Calculated properties

triclinic Ca7O32Sn16Ta (P1) by r2SCANh -> mass per unit volume 5.58 g/cm3, decomposition energy (negative if stable) 180 meV atom⁻¹
hexagonal AsO4Tl3 (P63) by DFT-r2SCAN -> high-frequency dielectric constant ε∞ (r2SCAN) 4.76
tetragonal Ag2Mg3(001) slab (I4/mmm), slab: large by RPBE -> E_ads(H) from RPBE 0.07 eV, RPBE Ead(CO) -0.35 eV, RPBE-calculated ΔE_ads(H) − ΔE_ads(CO) 0.42 eV
Sr2Au6Si3 (R-3c) by DFT-r2SCAN -> modulus of rigidity 29 GPa, tensile modulus 78 GPa
tetragonal LaMg12 (I4/mmm) by DFT-r2SCAN -> volume 24.2 Å^3/atom
monoclinic Hg2Se8Sn3 (C2/m) by r2SCAN+rVV10 -> magnetization M 0.00 μ_B/atom
monoclinic CsGaS3 (P21/c) by r2SCAN+rVV10 -> volume 28.3 Å^3/atom
CuAu-ordered Ga0.5Al0.5As (P-4m2) by r2SCAN+rVV10 -> magnetization M 0.00 μ_B/atom
calcium ferrite-type CaAl2O4 (Pnma) by QSGW -> computed bandgap 9.71 eV
cubic ordered VW0.5Mo0.5(111) slab (Fm-3m) by DFT-r2SCAN -> surface energy γ 3.26 J/m^2
Y2FeSbO7 (Imma) by DFT-r2SCAN -> volume 12.2 Å^3/atom
monoclinic AgBaHoS3 (C2/m) by HSE06+D3 -> formation energy per atom -1.91 eV per atom